Computed values

- bismuth bromide [No. 14], +1% uniaxial strain along [010]: rev-vdW-DF2 strain energy Es 0.140 meV atom⁻¹, longitudinal stress in uniaxial tension (+) or compression (−) 0.170 GPa
- NaGaCr₂O₈ [No. 12], +2.4% biaxial strain in the (100) plane: PET-MAD-S 1.6+D3(BJ) (machine-learned potential) strain energy Es 5.557 meV atom⁻¹, ⟨σ∥⟩ (tension positive) 2.786 GPa
- hexagonal Mg₂Ni [No. 180], +2.25% shear strain between [11-20] and [1-100]: MACE-MPA-0 (machine-learned potential) strain energy Es 0.856 meV atom⁻¹, shearing stress 0.704 GPa
- Sn₄Ge₃Si₃ [No. 44], -1.5% biaxial strain in the (001) plane: GFN1-xTB (tight binding) strain energy Es 2.976 meV atom⁻¹, ⟨σ∥⟩ (tension positive) -1.165 GPa
- hexagonal SrNiO3 [P63/mmc], +1.6% biaxial strain in the (11-20) plane: PET-MAD-S 1.6 (machine-learned potential) strain energy Es 4.865 meV atom⁻¹, ⟨σ∥⟩ (tension positive) 3.933 GPa
- calcium scandate [No. 62], +5.4% shear strain between [100] and [010]: rigid-ion Morse (force field) strain energy Es 7.776 meV atom⁻¹, shearing stress 3.874 GPa
- MgSiO3 post-perovskite [Cmcm], +2.4% uniaxial strain along [100], other dimensions held: r2SCAN strain energy Es 8.312 meV atom⁻¹, longitudinal stress in uniaxial tension (+) or compression (−) 13.93 GPa
- SrPbMo₂O₈ [No. 82], +1.6% uniaxial strain along [001]: r2SCAN strain energy Es 0.761 meV atom⁻¹, longitudinal stress in uniaxial tension (+) or compression (−) 1.192 GPa